PBE+U gives BaGdGa (space group Pnma) a total magnetic moment per atom of 0.00 μB per atom.
GGA-PBE gives Li3Ga2 (space group R-3m) a DOS within ~0.2 eV of EF of 0.192 states/eV per atom, an unscreened plasma energy averaged over polarisation directions of 5.556 eV, a free-carrier plasma energy in the ab plane of 5.798 eV, an intraband plasma energy for polarisation parallel to the c axis of 5.038 eV, a direction-averaged ρλ of 15.48 10⁻¹⁶ Ω m² and a resistivity–mean free path product in the basal plane of 14.26 10⁻¹⁶ Ω m².
GGA-PBEsol predicts that TiO2 (space group P42/mnm) (on the lattice of GeO2) has a theoretical minimum direct band gap of 1.976 eV. Experimentally, unstrained TiO2 (rutile, P42/mnm) has a smallest direct gap of 3.2 eV.
MS2 predicts that Hf3V2N5 (space group Immm) has a theoretical energy gap of 0.00 eV.
r²SCAN predicts that Na2CoSnO4 (space group C2/m) (biaxially strained by -2% in the (001) plane) has a total magnetic moment per atom of 0.38 μB per atom.
GGA-PBEsol predicts that Ti2PdCoSi4 (space group Pm) (at 3 GPa) has a length of lattice vector a of 4.688 Å, a cell length b of 3.689 Å, a unit-cell parameter c of 6.196 Å, a calculated density of 5.794 g/cm3, an average nearest-neighbour interatomic distance of 2.384 Å and a mean Co-site bond distance (CN = 7) of 2.429 Å.
HSE06@PBE gives PbSnSe2 (space group R3m) a theoretical energy gap of 0.47 eV.
WC gives an ultrathin sheet of FePS3 a total magnetic moment per atom of 0.60 μB per atom.